Q: What does rVV10 give for As2 Cu2 U1(11-20) (space group P-3m1) (6.0-Å-thick slab)?
A: The work function is 4.03 eV.

Task: estimate the LDA result for Al3 Co1 Sc2 (space group P63/mmc).
Answer: theoretical bandgap 0.00 eV

Task: estimate the r2SCAN result for the (100) surface of La2SbTe3 (space group P4/nmm) (8.8 Å film).
Answer: E_surf 0.61 J/m^2

Task: estimate the r2SCAN+SOC result for Ga1 Pt2 Zr2(010) (space group C2/c) (5.6-Å-thick slab).
Answer: work function 3.79 eV

Q: What does PET-MAD-S 1.6 (machine-learned potential) give for Hf2Pt3Pd (space group P4mm) (remark: without LO-TO splitting)?
A: The top zone-centre optical mode is 174 cm-1.

Q: What does r2SCAN give for Mo5 Ta1 W2 (space group P42/mmc)?
A: The DOS within ~0.4 eV of E_F is 0.455 states/eV per atom.

Task: estimate the r2SCAN result for Ag7 Pd2(10-10) (space group P-31m) (8.5-Å-thick slab) (remark: doubtful).
Answer: DOS within ~0.2 eV of E_F 0.381 states/eV per atom

Task: estimate the HSE06 result for O substituting for N (5-fold site) in Ca3MnN3 (space group Cmcm) (1 in 12).
Answer: energy of substitution -3.36 eV

Q: What does HISS+SOC give for Cd1 Cs2 Ge1 Te4(100) (space group I-42m) (4.5-Å-thick slab)?
A: The IP is 5.56 eV.

Q: What does r2SCAN+D3(BJ) give for TiBrClI (space group P21/m) (remark: doubtful: it includes the strain energy of another functional's geometry)?
A: The ΔE_f is -1.57 eV atom⁻¹.

Q: What does r2SCAN+SOC give for Ag8 Au1 (space group I4/mmm)?
A: The DOS within ~0.2 eV of E_F is 0.249 states/eV per atom.

Q: What does HSE06 give for Ge3 Hf1 Pd3 Sc2 (space group Amm2) (remark: doubtful: it includes the strain energy of another functional's geometry)?
A: The ΔE_f is -1.04 eV atom⁻¹.

Q: What does SevenNet-0 (machine-learned potential) give for Ge2 Mo1 Zr2(100) (space group P4/mbm) (10.2-Å-thick slab)?
A: The E_surf is 1.97 J/m^2.

Q: What does PBEsol give for a sulfur substitutional on oxygen (site 3 of 3) in Hf3 O8 V1 (space group C2/m) (site fraction 1/32)?
A: The DOS within ~0.4 eV of E_F is 0.273 states/eV per atom, the spin polarisation near the Fermi level is 97.16 %, the total spin moment per cell is 4 μ_B and the maximum spin magnetic moment on a single atom is 0.940 μ_B.

Task: estimate the LDA result for Mo1 Te8 Ti1 W2 (space group P1).
Answer: DOS within ~0.4 eV of E_F 0.475 states/eV per atom

Task: estimate the r2SCAN result for a calcium substitutional on scandium in K1 O6 Sc1 Ti2 (space group C2/c) (site fraction 1/4).
Answer: total spin moment per cell 1 μ_B and maximum spin magnetic moment on a single atom 0.436 μ_B

Task: estimate the PBEsol result for the (110) surface of BaGeAs2 (space group I-42d) (15.8 Å film).
Answer: theoretical bandgap 0.37 eV

Task: estimate the PBEsol result for Au3 Sb2 Sn1 (space group I4/mmm).
Answer: bulk modulus B_0 91 GPa

Q: What does rVV10 give for I6 Lu1 Sb1 (space group C2)?
A: The theoretical widest band gap in the vicinity of the Fermi level is 2.202 eV and the theoretical E_LUMO − E_HOMO is 2.202 eV.

Q: What does r2SCAN+rVV10 give for Al2 In1 Ir2 Ni1 Ti3(010) (space group Amm2) (6.2-Å-thick slab)?
A: The E_surf is 2.99 J/m^2.

Task: estimate the r2SCAN result for neutral fluorine at an interstitial site in Ba2 Co1 La2 O12 Te2 (space group R-3) (periodic cell with 38 atoms).
Answer: total spin moment per cell 7 μ_B and maximum spin magnetic moment on a single atom 2.944 μ_B

Task: estimate the r2SCAN result for Np1 Pd2 Si2(100) (space group I4/mmm) (4.0-Å-thick slab) (remark: not the ground state).
Answer: work function 4.25 eV

Task: estimate the HSE06+D3(BJ) result for a bismuth substitutional on titanium (next to 3 S and 3 Se) in Pt3 S5 Se5 Ti2 (space group P1) (site fraction 1/4) (remark: doubtful: it includes the strain energy of another functional's geometry).
Answer: energy of substitution 4.13 eV

Q: What does SOGGA give for Rh4Co (space group C2/m) (remark: doubtful: it includes the strain energy of another functional's geometry)?
A: The ΔE_f is 0.05 eV atom⁻¹.